Calculated properties

With r²SCAN+SOC, we obtain for the (110) Au surface (7.2 Å thick film) a density of states within about 0.2 eV of the Fermi level of 0.320 states/eV per atom.

With DFT-PBE, we obtain for the (11-20) delafossite PdCoO2 surface [R-3m, rhombohedral] (4.2 Å thick film) a density of states within about 0.2 eV of the Fermi level of 0.840 states/eV per atom.

With DFT-PBEsol, we obtain for the (11-20) TiMoAlC surface [P-3m1, trigonal] (4.5 Å thick film) a density of states within about 0.2 eV of the Fermi level of 0.770 states/eV per atom.

Calculations on the (001) Nb2CN surface [Pmmn, orthorhombic] (6.3 Å thick film) with DFT-PBE yield a density of states within about 0.2 eV of the Fermi level of 0.542 states/eV per atom.

With vdW-DF-cx, we obtain for the (111) PdCd3 surface [Pm-3m, cubic] (7.2 Å thick film) (remark: doubtful) a density of states within about 0.2 eV of the Fermi level of 0.440 states/eV per atom.

With DFT-PBEsol, we obtain for the (0001) surface of MnFe2 [P-3m1] (7.1 Å film) (remark: doubtful) a density of states within about 0.2 eV of the Fermi level of 1.296 states/eV per atom, a spin polarisation near the Fermi level of -10.70 % and a largest spin moment on one atom of 2.696 μB.

Calculations on the (0001) Au2Cu surface [P-3m1, trigonal] (20.1 Å thick film) with DFT (LDA) yield a density of states within about 0.2 eV of the Fermi level of 0.283 states/eV per atom.

Calculations on B2 CoFe [Pm-3m, cubic] with DFT (LDA) yield a density of states within about 0.2 eV of the Fermi level of 0.807 states/eV per atom, a spin polarisation near the Fermi level of -65.64 % and a largest spin moment on one atom of 2.670 μB. Measurements on it find an ordered moment of 2.9 μB (for Fe).